Formula; Symmetry; Theory; Result
La₂Mg₃Ag; Pmm2; DFT-r2SCAN; "absorption of a small sphere in water (400 to 700 nm) 23 μm²/μm³; absorption of a small sphere in water (700 to 1350 nm) 4.6 μm²/μm³"
Cs₄SnS₄; P4₂/nmc; r²SCAN+rVV10; "mean Bader charge (Cs) 0.80 e; mean Bader charge (Sn) 1.54 e; mean Bader charge (S) -1.19 e"
VMnRu₄Si₂; R-3m; DFT-r2SCAN; "nearest neighbours (V–Ru) 2.50 Å; nearest neighbours (Ru–Si) 2.52 Å; nearest neighbours (Mn–Ru) 2.57 Å"
Y₂Cr₄Co₃C₃; C2/c; DFT-r2SCAN; formation energy -0.09 eV/atom
quadruple perovskite SrCu₃Ti₄O₁₂; -; r²SCAN+U; mean spins with what they induce (Cu) 1 μB
Ca₃MgCu; P2₁/m; DFT-r2SCAN; density 2.21 g/cm³
MgMo₂O₂(PO₄)₂; P1; r²SCAN+U; largest spin moment within a sphere 1.63 μB
Ag5Bi2F12; C2/m; DFT-r2SCAN; "mean Bader basin volume (Ag) 17.3 Å³; mean Bader basin volume (Bi) 15.7 Å³; mean Bader basin volume (F) 12.9 Å³"
Rb2CdThSe4; P2/m; r²SCAN+rVV10; "electron mass (along b) 0.33 m_e; electron mass (at 13° from [101]) 0.47 m_e; electron mass (at 5° from [10−1]) 0.95 m_e"
Ir2Cu3; R-3m; DFT-r2SCAN; "interband ε2 (3 eV) 13; interband ε2 (5 eV) 6.4"
MgVSi₂O₆; C2/c; r²SCAN+U; "electron density of states mass 0.47 m_e; effective density of conduction states at 300 K 8.2e+18 per cm³; distance to the next conduction band of its spin 0.48 eV; hole density of states mass 29 m_e; effective density of valence states at 300 K 3.9e+21 per cm³; distance to the next valence band of its spin 0.00 eV"
SrIr2As2; P3221; DFT-r2SCAN; formation energy -0.72 eV/atom
C₁₅H₉NO₆; P-1; r²SCAN+rVV10; "electron density of states mass 17 m_e; effective density of conduction states at 300 K 1.8e+21 per cm³; distance to the next conduction band 0.04 eV; hole mass 5.1 m_e; hole density of states mass 5.0 m_e; effective density of valence states at 300 K 2.8e+20 per cm³"
Ta₂Nb₃B₆; Cmmm; DFT-r2SCAN; "reflectance (450 nm) 47 %; reflectance (550 nm) 52 %; reflectance (633 nm) 54 %; reflectance (650 nm) 55 %"
FePdIrO₆; P-31c; r²SCAN+U; states at Fermi level with spin-orbit coupling 0.30 per eV per atom
HoNiGe3; Cmmm; DFT-r2SCAN; "nearest neighbours (Ni–Ge) 2.27 Å; nearest neighbours (Ho–Ge) 3.05 Å"